First-principles data

Calculations on the reaction Si-C + HCl → Si-Cl + H-C of one molecule with one Si-C bond in amorphous hydrogenated silicon carbide (a-SiC:H) containing 42 at.% hydrogen (Si40C44H60 model) (at a representative 1.88 Å Si–C bond, with the attacked Si coordinated by 4 C, and the leaving C by 2 H and 2 Si at 107°, 108° and 111° to that bond) with PBE0-D3(BJ) on r²SCAN+rVV10 geometries (remark: the glass is a bond-switching model) yield a calculated E_LUMO − E_HOMO at Γ for the starting cell without the molecule of 4.32 eV, a calculated HOMO–LUMO gap of the reactant-complex cell at Γ of 4.31 eV, a calculated band gap Eg at Γ for the transition structure of 3.28 eV and a calculated cell bandgap at the Γ point after the reaction of 4.36 eV. With PBE0-D3(BJ) on r²SCAN+rVV10 geometries, we obtain for the reaction Si-Si + H2 → Si-H + H-Si of one molecule with one Si-Si bond in a-SiOₓ (x = 1.75, Si40O70 model) (site picked for a low transition state and a low product: 2.37 Å bond, attacked Si coordinated by 3 O and 1 Si, leaving Si coordinated by 3 O and 1 Si at 107°, 110°, 112° to the bond) (remark: the glass is a bond-switching model) a calculated E_LUMO − E_HOMO at Γ for the starting cell without the molecule of 6.54 eV, a calculated HOMO–LUMO gap of the reactant-complex cell at Γ of 6.55 eV, a calculated band gap Eg at Γ for the transition structure of 5.89 eV and a calculated cell bandgap at the Γ point after the reaction of 6.61 eV.